* V2Au3 (#129), (110) surface, t_film = 4.6 Å: PBEsol (remark: not the ground state; doubtful: the cells may be in different spin or electronic states, so their differences needn't come from the stated change) N(E) within ~0.2 eV of EF 1.109 states/eV per atom, spin polarization near EF 21.22 %
* ScAlGe (#63), (010) surface, t_film = 9.8 Å: HSE06 N(E) within ~0.2 eV of EF 0.233 states/eV per atom